DFT results

We ran r²SCAN on Fe₂Si₂Zr [I4/mmm] and found that its net magnetic moment μ is 0.00 μB/atom. When H₂NaPt [P4/mmm] is calculated with r²SCAN, the net magnetic moment μ is 0.00 μB/atom. We ran PBE on BeCe₂Si₃ [P6̄m2] and found that its net magnetic moment μ is 0.00 μB/atom. We ran r²SCAN on LiNaO₄U [Pmc2₁] and found that its net magnetic moment μ is 0.00 μB/atom. We ran r²SCAN on C₄IrSc₃ [C2/m] and found that its net magnetic moment μ is 0.00 μB/atom. We ran r²SCAN+rVV10 on NiAs-type PtBi [P63/mmc] and found that its net magnetic moment μ is 0.00 μB/atom. We ran HSE06 on GeHg₂Li₂Te₅ [C2] and found that its net magnetic moment μ is 0.00 μB/atom. When h-BN-type OZn is calculated with r²SCAN, the net magnetic moment μ is 0.00 μB/atom. Experimentally, OZn (P63mc) has a saturation moment per atom of 0.0045 μB (298 K, defect-induced magnetism, 480 nm thick film, maximum versus thickness; bulk is diamagnetic, SQUID magnetometry). When K₂LaO₄Y [C2/m] is calculated with r²SCAN, the net magnetic moment μ is 0.00 μB/atom. We ran PBEsol on Ag₂MgPd [P4/mmm] and found that its net magnetic moment μ is 0.00 μB/atom. When Cs₂H₄Sr [I4/mmm] is calculated with r²SCAN+rVV10, the net magnetic moment μ is 0.00 μB/atom. We ran r²SCAN on O₅PTa [Pnma] and found that its net magnetic moment μ is 0.00 μB/atom. When As₂Hf [Pnma] is calculated with r²SCAN+rVV10, the net magnetic moment μ is 0.00 μB/atom. When CCaSi [Cmcm] is calculated with r²SCAN+rVV10, the net magnetic moment μ is 0.00 μB/atom. We ran r²SCAN on BeMo₂O₇ [C2] and found that its net magnetic moment μ is 0.00 μB/atom. When Ti3O [P-31m] is calculated with r²SCAN, the net magnetic moment μ is 0.00 μB/atom.